| crystal | symmetry | functional | result | experiment |
|---|---|---|---|---|
| Y-Mg-Ir-Ga compound Y₂MgIr₃Ga₄ | P4̄m2 | r2SCAN | reflectance at 450 nm 54 %; reflectance at 550 nm 53 %; reflectance at 633 nm 57 %; reflectance at 650 nm 59 % | - |
| lanthanum gold gallium germanide La₂Au₃GaGe₄ | P4̄m2 | r2SCAN | ε2^inter(0.5 eV) 113; ε2^inter(0.75 eV) 63; ε2^inter(1 eV) 34; ε2^inter(1.25 eV) 26; ε2^inter(1.5 eV) 25; ε2^inter(2 eV) 23 | - |
| strontium nickel iron oxide Sr₃NiFe₂O₉ | P3̄m1 | r²SCAN+U | mean atomic volume 11.2 Å3/atom | - |
| C₁₄H₁₄ClN | P1̄ | r²SCAN+rVV10 | occupation n_2p per C atom 2.8; DOS-weighted average of E − E_VBM over occupied C 2p states -4.50 eV; occupation n_1s per H atom 0.7; DOS-weighted average of E − E_VBM over occupied H 1s states -4.79 eV; occupation n_2p per N atom 3.6; DOS-weighted average of E − E_VBM over occupied N 2p states -3.02 eV | - |
| InKP₂S₇ | C2 | r2SCAN | B/G 2.26; speed of longitudinal sound waves 3.41 km s⁻¹; transverse speed of sound 1.80 km s⁻¹; average sound speed v_avg 2.01 km s⁻¹; θD 203 K; κL,min 0.45 W/mK | - |
| Ca-Sc-Ni compound CaSc₃Ni₈ | R3m | r2SCAN | reflectance at 450 nm 54 %; reflectance at 550 nm 63 %; reflectance at 633 nm 64 %; reflectance at 650 nm 65 % | - |
| Fe-Ru-Pt-Ga compound FeRuPtGa | F4̄3m | r2SCAN | μ_Fe 3.33 μB; μ_Ru 0.93 μB; μ_Pt 0.28 μB | - |
| calcium titanium oxide Ca₂Ti₇O₁₆ | R3̄ | r2SCAN | dE_g/dP 12.4 meV/GPa; calculated change in band gap per unit volumetric strain -2.59 eV; calculated hydrostatic deformation potential of the lowest direct gap (dE/d ln V) -2.58 eV; bulk modulus B 209 GPa | - |
| IrLaNiPSn | P4/nmm | r2SCAN | occupation n_5d per Ir atom 8.1; centre of gravity of the occupied Ir 5d states with respect to the Fermi energy -2.56 eV; occupation n_5s per Sn atom 1.3; centre of gravity of the occupied Sn 5s states with respect to the Fermi energy -8.07 eV; occupation n_5p per Sn atom 2.7; centre of gravity of the occupied Sn 5p states with respect to the Fermi energy -3.27 eV | - |
| tungsten pentafluoride | C2/c | r²SCAN+U+rVV10 | μ_W 0.42 μB | - |
| TaNb4S8 | P63/mmc | HSE06 | maximum absolute site-projected moment within Ta spheres 0.53 μB | - |
| nickel cobalt chloride NiCoCl₄ | P2/m | r²SCAN+U+rVV10 | net magnetization 0.00 μB/atom | - |
| Sr2In12Ga | P4/nbm | r2SCAN | average Bader volume of Sr 22.6 Å3; average Bader volume of In 29.5 Å3; average Bader volume of Ga 21.3 Å3 | - |
| Y-Ti-Fe compound YTiFe₄ | F4̄3m | r2SCAN | mean atomic volume 15.1 Å3/atom | - |
| As₂FSr₃ | C2/c | r²SCAN+rVV10 | energy separation between the two highest valence bands 0.00 eV | - |
| V12GaAs3 | Pmmm | r2SCAN | EFG Vzz (Ga) 0.64 ×10²¹ V/m²; Ga quadrupolar asymmetry parameter ηQ 0.63; magnitude of the Ga quadrupole coupling constant 2.65 MHz; highest pure quadrupole resonance frequency of gallium 1.41 MHz | - |
| BaHfSe3 | C2/c | r²SCAN+rVV10 | effective hole mass parallel to b 0.33 m_e; hole band mass in a direction inclined at 11° to [100] 0.63 m_e; hole effective mass mh* at 11° from the (001) normal 1.6 m_e | - |
| CuPdRh2O6 | Cmmm | r²SCAN+U | real part of the dielectric constant at a wavelength of 633 nm 9.1; ε″(633 nm) 5.8 | - |
| copper indium diselenide | I4̄2m | r²SCAN+rVV10 | formation enthalpy -0.44 eV/atom | CuInSe2 (I-42d): formation enthalpy = -200 kJ/mol |
| CaCoO₇P₂ | P1̄ | r²SCAN+U | nearest-neighbour P–O distance 1.50 Å; nearest-neighbour Co–O distance 2.09 Å; nearest-neighbour Ca–O distance 2.30 Å | - |
| sodium silver uranium selenide Na₂AgUSe₄ | P2/m | r²SCAN+rVV10 | largest magnetic moment from the spin density integrated over an atomic sphere 1.60 μB | - |
| Sr-Pt-In-Ga compound Sr₂Pt₄In₃Ga | P4̄m2 | r2SCAN | bare Drude plasma energy 4.54 eV; lowest principal unscreened plasma frequency 3.05 eV; lowest plasmon frequency 10.92 eV; plasmonic FOM (−Re ε/Im ε) at 633 nm 0.71; solar absorptance of an opaque sample 33 %; luminous transmittance of a 10 nm thick film 35 % | - |
| CuFeIO₆ | Pc | r2SCAN | occupation n_2p per O atom 4.9; DOS-weighted average of E − E_VBM over occupied O 2p states -3.91 eV | - |
| C₃Si₃Ta₂V₄ | C2/c | r2SCAN | plasma frequency 3.22 eV; square root of the mean-square Fermi velocity 2.98 ×10⁵ m/s; product of electrical resistivity ρ and carrier mean free path λ 15.2 ×10⁻¹⁶ Ω m²; plasma frequency along the direction where it is lowest 2.41 eV; largest intraband plasma frequency 3.59 eV; ρλ along the most favorable axis 12.7 ×10⁻¹⁶ Ω m² | - |